Computed values

| Crystal | System | Theory | Remark | Result |
|---|---|---|---|---|
| interstitial F atom at the Σ5 (210)[001] symmetric tilt boundary of L1₂ Al<sub>3</sub>Sc | most favorable segregation site, 1 solute per 1.12 nm² | r2SCAN meta-GGA | - | smallest F-Al spacing around the F solute 1.88 Å; smallest F-Sc spacing around the F solute 2.24 Å; site volume of the F solute from Voronoi tessellation 15.8 Å^3 |
| interstitial F at the coincidence interface of RuAl(110) with Ti-terminated TiN(111) | most stable site, one solute atom per 1.64 nm², matched at 13:21 surface cells, rotated by 11.3°, TiN strained by 1.7% and -1.2% | r2SCAN meta-GGA | an idealized interface, with no sites tried inside the TiN | smallest F-Al spacing around the F solute 1.98 Å; smallest F-Ti spacing around the F solute 2.02 Å; smallest F-Ru spacing around the F solute 2.27 Å; smallest F-N spacing around the F solute 2.65 Å; Bader charge of the F solute -0.91 e; local magnetic moment of the F solute from Hirshfeld analysis 0.00 μB |
| F interstitial at the Σ5 (310)[001] symmetric tilt grain boundary in CsCl-type RuAl | most favorable segregation site, 1 solute per 0.84 nm² | r2SCAN meta-GGA | - | smallest F-Al spacing around the F solute 1.72 Å; Bader charge of the F solute -1.02 e; site volume of the F solute from Voronoi tessellation 12.5 Å^3 |
| interstitially dissolved F at the [1-10] symmetric tilt Σ3 (111) grain boundary in CsCl-type RhAl | most favorable segregation site, 1 solute per 0.61 nm² | r2SCAN meta-GGA | - | smallest F-Al spacing around the F solute 1.78 Å; site volume of the F solute from Voronoi tessellation 12.0 Å^3 |
| interstitial F at the coincidence interface of Al-terminated θ-CuAl2(001) with TiN(001) | energetically preferred site, 0.72 nm² of interface per solute atom, 1:4 surface cells matched at 0°, mismatch strain of 0.3% and 0.3% taken up by TiN | r2SCAN meta-GGA | an idealized interface, with no sites tried inside the TiN | smallest F-Al spacing around the F solute 1.85 Å; smallest F-Ti spacing around the F solute 2.02 Å; Bader charge of the F solute -0.95 e; site volume of the F solute from Voronoi tessellation 13.4 Å^3 |